First-principles data

With r2SCAN, we obtain for YBiO4 (P2/c, monoclinic) an electronic permittivity by r2SCAN of 5.54.

With r2SCAN, we obtain for Zr3GeO8 (P-43m, cubic) an electronic permittivity by r2SCAN of 4.84.